Simulation summary

compound	theory	excess enthalpy over a mechanical mixture of C2/m BaBiO₃ and C2/m BaSbO₃ [meV per atom]
monoclinic Ba₂BiSbO₆	MACE-MPA-0 (machine-learned potential)	-122.4